Within BLYP, Co2Pd2Ni5 (C2/m) is found to have a magnetization M of 0.82 μB per atom.